Within SevenNet-l3i5 (machine-learned potential), As substituting for Sn (site 3 of 4) in MgLa2Sn9 (P4/mmm) (1 in 18) is found to have an energy of substitution of -0.10 eV.